compound  case  functional  remark  mean absolute ¹⁷O quadrupolar coupling constant C_Q over all sites [MHz]  ¹⁷O QCC C_Q (mean magnitude over the 47 oxygen atoms coordinated to 3 metal centers) [MHz]  ¹⁷O QCC C_Q (mean magnitude over the 37 oxygen atoms coordinated to 4 metal centers) [MHz]
amorphous In-Ga-Zn oxide (In:Ga:Zn = 1:3:6)  84 O atoms, defect-free, quenched sample 8  HSE06 on r²SCAN geometries  such values missed their lab check; a learned potential made the glass  3.88  4.89  2.60